Computed values

| crystal | symmetry | method | lowest Γ-point phonon frequency excluding acoustic modes (imaginary reported as negative) [cm-1] |
|---|---|---|---|
| VCuAuAgTe4 | P222 | PBEsol | 38.58 |